Calculated properties

a shorted capacitor of polar (Pca21) Hf0.5Zr0.5O2 (111) between Ru(0001) electrodes (6 cation planes thick, ordered alloy, hcp Ru strained to fit the film, abrupt single-domain model, polarization counted from cubic fluorite, with Zr in place of all the outermost cations at its top interface, polarized away from the top interface) was studied in PBEsol on r2SCAN+rVV10 geometries (remark: not checked against measurements), where its ΔΦBn (top interface, vs. stoichiometric interface) equals 0.01 eV.

a silicon monovacancy near the interface of Si4O5N2 with the (001) face of silicon (2.1 Å into the Si from interface 1, at a site bonded to 4 Si) was studied in HSE06 hybrid DFT (remark: one site in one model; shallow levels aren't counted; a nearby site is lower; a lower state of another sort isn't counted; a broken-symmetry spin state), where its equilibrium charge state at EF = E_VBM of Si equals 1 e and its stable charge state at the Si CBM equals -1 e.

A Zn atom (neighbours O at 1.99, 1.99 and 2.02 Å; H at 1.66 Å; nearest metal Zn at 2.66 Å; 1.66 Å from the defect) at an O vacancy holding one H (charge -1; as H on metal; the missing O was bonded to 2 Ga and 1 Zn; nearest metals Ga at 1.5 Å, Ga at 1.7 Å, Zn at 2.1 Å, Zn at 3.2 Å and Zn at 3.4 Å) in amorphous 1:1:2 indium-gallium-zinc oxide was studied in LAK on r2SCAN geometries (remark: such values missed their lab check; a learned potential made the glass; metals trap two of the electrons, and in HSE06 such forms are almost never as stable as charge +1), where its nuclear quadrupole coupling constant C_Q of ⁶⁷Zn equals 20.4 MHz and its asymmetry parameter η of the electric field gradient tensor equals 0.83.

An O atom (bonded to 2 In and 1 Ga; 3.39 Å from the defect) at an O vacancy holding one H (charge +1; as H on metal; the missing O was bonded to 3 In and 1 Ga; nearest metals In at 2.0 Å, In at 2.1 Å, Ga at 2.4 Å, In at 2.6 Å and In at 3.8 Å) in amorphous In-Ga-O with In:Ga = 1:1 was studied in LAK on r2SCAN geometries (remark: such values missed their lab check; a learned potential made the glass), where its ¹⁷O C_Q equals 2.85 MHz.

Within rev-vdW-DF2, an ordered monolayer of the carboxylic acid C5H10O2 (R-COOH → RCOO* + H*, R = butyl, H* on a surface anion) on clean (10-10) facet of GaN (4.06 molecules per nm², 2 per cell) (remark: this kind of calculation missed its lab check) is found to have a height of the monolayer's topmost atom above that of the uncoated surface, excluding hydrogen atoms of 6.0 Å.

the aqueous reaction H3PO4 + Si(OH)3(OSi(OH)(OSi(OH)3)2) → Si(OH)(OSi(OH)3)2(OP(O)(OH)2) + Si(OH)4 (undissociated molecules at 1 mol/L in pure water, no explicit solvent) was studied in r2SCAN-D4/SMD//B3LYP-D4 (remark: checked against only a few measurements), where its ΔrG(25 °C) equals 2.1 kJ/mol.

the aqueous conversion of [Sn(CH2N5)(CH3N5)(OH)] (distorted trigonal pyramidal, singlet, ligand bound by 2 ring N, protonated at ring N) to [Sn(CH2N5)(CH3N5)(OH)(H2O)] (seesaw, singlet, ligand bound by 2 ring N, protonated at ring N) (balanced by liquid water; ligand, in any protonation state: 5-aminotetrazolate) was studied in PBE0-D3(BJ)/SMD//B3LYP-D4 with no outer waters (remark: not checked against measurements), where its standard Gibbs energy change at 25 °C equals 30.3 kJ/mol.

An interstitial Ni atom in Ti2AlC in #194 was studied in r2SCAN meta-GGA (remark: not checked against measurements), where its dissolution energy of Ni, referenced to bulk Ni equals -0.03 eV.